[HSE06 hybrid DFT] Cu2O in Pn-3m, interstitial F (remark: a lower state may be missing; a further charge may be stable; this method missed its lab check): maximum stable charge state = 0.00 e, lowest stable defect charge state = -1 e
[ωB97M-V//ωB97X-D3(BJ)] dissociative electron ionisation of an isolated CF3CF=CH2 molecule into F⁺, neutral CF3CCH2 and 2 outgoing electrons, parent molecule: 2,3,3,3-tetrafluoropropene: thermochemical threshold at 0 K = 22.76 eV
[CCSD(T)//PBE0-D3(BJ)] the gas-phase reaction ZnH(SiMe3) → Zn + SiHMe3 (remark: not checked against measurements): ΔH(298 K) of reaction = -14.8 kJ mol⁻¹
[r²SCAN+rVV10] amorphous TiO2 surface of 4.1 OH/nm² carrying the O-MoOF3* product of the MoOF4 step O-H* + MoOF4 → O-MoOF3* + HF, reaction MoOF3* + H2 → MoHOF2* + HF, 1.46 nm² cell (remark: one patch of a glass that a learned potential made): bond distance of the new Mo-H bond in the final state = 1.71 Å
[RPBE//rev-vdW-DF2] H atom transfer from adsorbed Ti(C2H5)F3 to the Al-terminated Al3Ti(110) surface, leaving Ti(C2H4)F3* (remark: this method puts whole depositions too far uphill): surface reaction energy ΔE, each adsorbate in its own cell = 0.60 eV
[ωB97X-D3(BJ)] gaseous ZrF4(py)⁺, doublet, in loosely held pieces, cation of: tetrafluoro(pyridine)zirconium: shortest Zr–F interatomic distance = 1.884 Å, internuclear separation R(Zr–N) = 3.767 Å
[rev-vdW-DF2] Ir(111) under a methylated silica monolayer that faces it with 4 methyl groups per Si8O12 cell, a model of a low-k dielectric (remark: not checked against measurements; an idealized interface): adhesion work = 0.161 J/m2
[r²SCAN+rVV10] amorphous SiO2 with one OH group per six Si atoms (Si36O75H6 model), reaction Si-OH + HF → Si-F + H2O of one molecule with one Si-OH bond, at one 1.61 Å bond picked as typical, with the attacked Si bonded to 4 O, and the leaving O to 1 H and 1 Si at an angle of 119° to the bond (remark: barely checked against measurements; the glass is a bond-switching model; probably about 0.2 eV too low, to judge by coupled cluster on molecules; a higher saddle may lie on the way): energy of the transition state with respect to the separated reactants (free molecule and glass) = 0.65 eV, transition-state energy above the molecule's lowest state beside the bond = 1.07 eV
[transition-state theory on optB88-vdW//r²SCAN+rVV10 (no better than guessing on published processes)] bare Cu(111) versus amorphous Al2O3 with 7.2 OH per nm², initial uptake of HfCl4 after the inhibitor (dimethylamino)trimethylsilane (100 Pa; a layer with a one-molecule gap in each cell wherever it stays), precursor at 10 Pa (remark: r2SCAN+rVV10 missed its lab check on sticking probabilities; first steps on ideal surfaces, not a film's selectivity; one patch of a glass that a learned potential made; the limits are for a further step that takes 1 s or no time; the slab has a lower form; this approach missed its lab check on selectivity): lower bound on the uptake rate on Cu(111) relative to that on Al2O3 at 150 °C, as log10 = -8.1, upper limit of log10 of the uptake rate on Cu(111) over that on Al2O3 at 150 °C = 0.0
[PBEsol on HSE06 geometries] diamond cubic silicon, Nb_Si defect, charge 0, spin 1/2, about D2d symmetry, nucleus: Nb with 4 Si at 2.51 to 2.52 Å, part of the defect and with the most spin (remark: transition-metal guests' couplings missed their lab check; much of the isotropic part may be the PAW potential's error; the PAW potential put a test molecule's isotropic part far off; the orbital term is left out, and may be large): A_iso(⁹³Nb) = 21.5 MHz
[RPBE//PBE0-D3(BJ)] the gas-phase reaction CH3CHCCCH2 → CH3CCCCH + H2 (remark: not checked against measurements): enthalpy change for the reaction at 298 K = 130.4 kJ mol⁻¹
[HSE06 on r²SCAN geometries] amorphous oxide with a metal composition of In:Ga:Zn = 2:1:1, O atom (bonded to 2 In and 1 Ga; 2.68 Å from the defect) at interstitial H (charge -1; as H on metal; nearest metals Zn at 1.6 Å, In at 2.0 Å, In at 2.4 Å, Zn at 2.8 Å and Ga at 3.7 Å) (remark: such values missed their lab check; a learned potential made the glass; usually not the lowest form at this charge; includes a lasting rearrangement of the glass): C_Q(¹⁷O) = 5.63 MHz
[B2GP-PLYP-D3(BJ)//ωB97X-D3(BJ)] gaseous WCl4Br⁻, triplet, anion of: bromotetrachlorotungsten (remark: the singlet is spin-contaminated, so the true gap is probably about twice this): triplet-to-singlet electronic energy change = 0.34 eV
[RPBE] B_Si substitutional defect at the coincidence-site interface of tetragonal-phase WSi2(110) and Ta-terminated WC-structured TaN(0001), one solute atom per 0.71 nm², matched at 4:9 surface cells, rotated by 0.2°, TaN strained by 3.1% and 2.3% (remark: the same calculation in r2SCAN missed its lab check; an idealized interface, with no sites tried inside the TaN; the conductor would break within itself first): Rice-Wang embrittlement energy per solute atom, signed negative for embrittlers and positive for cohesion enhancers, solute ending up on the TaN fracture surface = 0.33 eV
[r2SCAN meta-GGA] amorphous InGaZnO4 of low density (4.75 g/cm³), Zn atom (neighbours O at 1.90, 1.94, 1.95 and 2.25 Å; nearest metal Ga at 3.06 Å; 2.4 Å from the defect) at interstitial H (charge +1; as a hydroxyl; nearest metals Zn at 2.4 Å, Zn at 2.4 Å, Ga at 2.7 Å, In at 2.9 Å and Zn at 3.4 Å) (remark: such values missed their lab check; a learned potential made the glass): C_Q (e²qQ/h) of ⁶⁷Zn = 27.7 MHz, electric field gradient asymmetry parameter = 0.41
[harmonic transition-state theory on r²SCAN+rVV10//rev-vdW-DF2] side-chain bond scission in cyclo[C(C(CH)(CH3))CCHC(CH3)(O)CHCH]* to form cyclo[C(C(C)(CH3))CCHC(CH3)(O)CHCH]* and H* on Ru(10-11) (remark: the same calculation in rev-vdW-DF2 missed its lab check on barriers): 200 °C forward rate constant, log10(k/s⁻¹) = 8.3, 300 °C forward rate constant, log10(k/s⁻¹) = 9.2, 400 °C forward rate constant, log10(k/s⁻¹) = 9.8, log10(k_rev/s⁻¹) at 300 °C, per site at unit coverages = 5.6
[HSE06+D3(BJ)//r²SCAN+rVV10] Ru_6 on hydroxylated α-Al2O3(0001) (15.3 bridging OH nm⁻²), lowest form found, unreacted with the surface (remark: the same calculation in r2SCAN+rVV10 missed its lab check; rests on an intact structure that is metastable against reacting with the surface; the program warned about an electronic state): energy per atom to break the cluster up completely into isolated adatoms on the surface = 2.15 eV
[harmonic transition-state theory on optB88-vdW//rev-vdW-DF2] reaction Al(dmap)* → Al* + dmap* on Al/Ni-terminated NiAl(110), dmap: 1-dimethylamino-2-propoxide (remark: the same calculation in rev-vdW-DF2 missed its lab check on barriers; DFT didn't follow the whole path): 200 °C forward rate constant, log10(k/s⁻¹) = -5.3, 300 °C forward rate constant, log10(k/s⁻¹) = -2.2, 400 °C forward rate constant, log10(k/s⁻¹) = -0.1, log10(k_rev/s⁻¹) at 300 °C, per site at unit coverages = 8.2
[PBEsol on r²SCAN+rVV10 geometries] unsupported (100) nanosheet comprising 5 cationic layers of antipolar Pbca-ZrO2, indexed on a 10.1 × 5.3 × 5.1 Å cell, bare (remark: not checked against measurements; it may have no barrier to the lower form; only metastable): γ_surf (mean of both faces) = 1.8 J/m2, energy difference E − E_m (m: bulk monoclinic P21/c phase) = 654.3 meV per cation, absolute vacuum-level difference between the two surfaces = 0.04 eV
[r2SCAN meta-GGA] amorphous In-Ga mixed oxide with a molar In-to-Ga ratio of 1:1, O atom (bonded to 2 In and 1 Ga; 3.07 Å from the defect) at an O vacancy (charge 0; the missing O was bonded to 4 In; nearest metals In at 1.7 Å, In at 2.1 Å, In at 2.5 Å, In at 2.6 Å and Ga at 3.8 Å) (remark: not checked against measurements; a learned potential made the glass; includes a lasting rearrangement of the glass; with the core hole its sign may differ): initial-state contribution to the O 1s binding energy shift from the average over O atoms in the defect-free film = -0.68 eV, ΔE_B(O 1s, initial state) with respect to the same site in the defect-free cell = -0.30 eV
[DD-r²SCAN] m-hafnium oxide, Au_i defect, net spin 1 μB at charge 0 and 0 μB at charge -1 (remark: one charge is never the lowest (negative U); one vibration describes it poorly; such barriers missed their lab check, and real ones can be far lower): classical barrier for electron capture at charge state 0 (configuration-coordinate diagram) = 1.06 eV, Marcus activation energy for electron capture by the defect in charge state 0 = 0.21 eV
[TASK on r²SCAN geometries] bulk ZnO (P63mc) in which sulfur occupies 6.25% of the oxygen positions (impurity density 2.6×10²¹ cm⁻³), periodic array of neutral dopants, at the undoped r2SCAN lattice, no spin-orbit coupling (remark: the same calculation in HSE06 missed its lab check): calculated shift in bandgap energy from the undoped to the doped crystal (host-like band edges) = -0.128 eV
[harmonic transition-state theory on r²SCAN+rVV10//rev-vdW-DF2] COOH* → CO* + OH* on the Mo/N-terminated β-Mo2N(001) surface (remark: the same calculation in rev-vdW-DF2 missed its lab check on barriers): 200 °C forward rate constant, log10(k/s⁻¹) = 11.5, 300 °C forward rate constant, log10(k/s⁻¹) = 11.8, 400 °C forward rate constant, log10(k/s⁻¹) = 12.0, log10(k_rev/s⁻¹) at 300 °C, per site at unit coverages = 5.4
[ωB97M-V/C-PCM//B3LYP-D4 with no outer waters] the aqueous equilibrium [MoF4(H2O)2] + F⁻ ⇌ [MoF5(H2O)]⁻ + H2O (remark: the same calculation in ωB97M-V/SMD missed its lab check; a structure keeps a stray imaginary mode): common logarithm of the equilibrium binding constant at 25 °C = 20.8
[r2SCAN meta-GGA] Al at the Σ3(112)[1-10] symmetric tilt GB in fcc Ir, substituting for Ir, 5.52 solute atoms per nm²: nearest-neighbor Al-Ir distance (shortest) = 2.57 Å, closest Al-Al approach = 2.72 Å, Bader charge q_B of the Al impurity = 2.27 e, grain boundary expansion relative to the clean boundary, measured along the boundary normal = -0.07 Å
[HISS] O interstitial in amorphous In-Ga-Zn-O (In:Ga:Zn = 1:4:1), at a site where it rests at charge 0 as a peroxide ion, with O bonded to Ga at 1.85 Å, and O bonded to Ga at 1.87 Å, Ga at 2.26 Å (remark: a learned potential made the glass; not checked against measurements, and a related check on crystals missed; a single hole may be bound too weakly; one site in one model; includes a lasting rearrangement of the glass; a lower form of another sort isn't counted): acceptor level (0/-1) below E_c = 1.22 eV, double acceptor level (-1/-2) below E_c = 2.50 eV, acceptor level (0/-1) above E_v = 2.53 eV, double acceptor level (-1/-2) above E_v = 1.25 eV
[r²SCAN+rVV10] short-circuited metal-insulator-metal stack (metal: Ir(001), insulator: wurtzite AlN(0001)), 8 cation planes thick, fcc Ir strained to fit the film, abrupt single-domain model, planes counted from the interface that the polarization points away from (remark: not checked against measurements): out-of-plane polar off-centering of cations relative to anions in cation plane 7 = 0.60 Å, out-of-plane polar off-centering of cations relative to anions in cation plane 8 = 0.63 Å
[HSE06-D3(BJ)//r²SCAN+rVV10] H-covered 4H-SiC(0001) with bilayer steps, reaction H* + H* → H2(g) (recombinative desorption) at two neighbouring atoms of a step's edge (C-H and C-H), 2.62 nm² cell (remark: not checked against measurements; its electronic state is in doubt): energy of reaction to the adsorbed products (desorption not included) = 4.37 eV, product desorption energy = 0.08 eV
[r²SCAN with semicore states] amorphous In-Zn mixed oxide with a molar In-to-Zn ratio of 1:2, O atom (bonded to 2 In and 2 Zn at 1.98 to 2.49 Å), defect-free, quenched sample 2 (remark: such values missed their lab check; a learned potential made the glass): C_Q(¹⁷O) = -2.47 MHz
[DD-RSH-CAM] Si2ON2 in Cmc21, Nb on Si's site (remark: this method missed its lab check on levels): emission FWHM at 300 K for electron capture in charge state +1 = 0.80 eV
[GGA-PBEsol] YNi4B in P6/mmm, hexagonal, r2SCAN structure: ρ₀λ product along a (constant mean free path approximation) = 24.2 ×10⁻¹⁶ Ω m², ρ₀λ product along c (constant mean free path approximation) = 9.31 ×10⁻¹⁶ Ω m², ρ·λ (constant-MFP model, with ρ taken as 3/Tr σ) = 15.8 ×10⁻¹⁶ Ω m²
[DFT-LDA] a (100) superlattice of rutile TiO2 and GeO2, 1 and 1 cation planes in turn, stress-free, space group Cmmm, the ideal rutile cell's axes (remark: the same calculation in r2SCAN+rVV10 missed its lab check; undoped rutile TiO2 comes out much too soft): soft-mode wavenumber along a = 248 cm⁻¹, soft-mode wavenumber along b = 248 cm⁻¹, frequency of the c-polarised soft phonon = 122 cm⁻¹, proportion of the ionic dielectric response along a arising from the soft phonon = 0.52, b-axis soft-mode contribution normalized to the b-axis ionic dielectric constant = 0.52, c-axis soft-mode contribution normalized to the c-axis ionic dielectric constant = 0.77